Crystal  Symmetry  Case  Method  Remark  Highest Γ-point phonon frequency [cm-1]
Ti2Se  P6_3/mmc  -3.6% biaxial strain in (0001), no Poisson relaxation  SevenNet-l3i5 (machine-learned potential)  without LO-TO splitting  346
Zn4SnSiO8  I-4  -  DFT (PBEsol)  without LO-TO splitting  845
GaFe2Ti3  P4/mmm  -  hybrid DFT (HSE06)  without LO-TO splitting  359
Ga2In2Sb3As  P3m1  (0001) in-plane biaxial strain of -3%  DFT (r2SCAN)  without LO-TO splitting  223
NiSrF6  R-3  -  PBEsol+U  without LO-TO splitting  633
δ-SnAu  -  -0.5% axial strain in the [11-20] direction  DFT (r2SCAN)  doubtful: the k-mesh, or the interpolation on it, may be too coarse; without LO-TO splitting  155
PtTa  P4/mmm  -  EAM (force field)  doubtful: it relaxed to a cell whose proportions differ from the given one's by over 8%; without LO-TO splitting  136
Au2Ni3AgIn2  C222  -  SevenNet-l3i5 (machine-learned potential)  without LO-TO splitting  194
CoIrW2  I4/mmm  -  DFT (PBEsol)  without LO-TO splitting  237
Sn2GeSi2  R-3m  +1.6% biaxial strain in (0001), no Poisson relaxation  PET-MAD-S 1.6 (machine-learned potential)  without LO-TO splitting  393
CdTlPCl6  P312  -  DFT (r2SCAN)  without LO-TO splitting  288
ω-Nb  P6/mmm  -  DFT (LDA)  without LO-TO splitting  203
CaCsP  P-62m  -  PET-MAD-S 1.6+D3(BJ) (machine-learned potential)  without LO-TO splitting  274
InGaSTe  P-3m1  -  r2SCAN+D3(BJ)  without LO-TO splitting  280
ZnCuTiMg  F-43m  (110) in-plane biaxial strain of +1%  DFT (r2SCAN)  without LO-TO splitting  294
Sc2Te  I4/mmm  (001) in-plane biaxial strain of +3%  PET-OMat-S (machine-learned potential)  without LO-TO splitting  251
LaMgNi2Ga2  P-3m1  -  hybrid DFT (HSE06)  without LO-TO splitting  306
SnMgNa2Se4  I-4  -  r2SCAN+D3(BJ)-ATM  without LO-TO splitting  306
In2Si2S3O3  P1  -1% axial strain in the [001] direction  DFT (r2SCAN)  without LO-TO splitting  879
Ti2Si3  Fdd2  -  DFT (PBEsol)  without LO-TO splitting  439
antiperovskite AlCo3C  -  -  DFT (PBEsol)  without LO-TO splitting  668
BeOsSi  I4mm  -  N12  without LO-TO splitting  592
TiAg3KSe4  P-43m  -  PET-OMat-S (machine-learned potential)  without LO-TO splitting  309
HfCu4Al3  P4/mmm  -  DFT (PBEsol)  without LO-TO splitting  324